First-principles data

[r2SCAN] Ba4 Ir1 O7 (P-1): bulk modulus B = 78 GPa